Q: What does DFT (PBEsol) give for magnesium aluminium oxide spinel (uniaxial [111] strain of +1.2%)?
A: The static relative permittivity is 8.5.
Measurements on unstrained MgAl2O4 (spinel, Fd-3m) find a static permittivity of 8.3 (ceramic, at 1 MHz).

Task: estimate the HLE17 result for Ag3NO3S (R3c).
Answer: me* 0.57 m_e

Q: What does v2-sregTM give for W2CrFe (Fm-3m)?
A: The electronic DOS in a window of about ±0.2 eV centered on the Fermi energy is 0.529 states/eV per atom, the spin polarisation near the Fermi level is 27.16 % and the largest local spin magnetic moment μ_spin is 1.763 μ_B.

Task: estimate the AM05 result for Mg2CrSO8 (Amm2).
Answer: average volume per atom 11.9 A^3/atom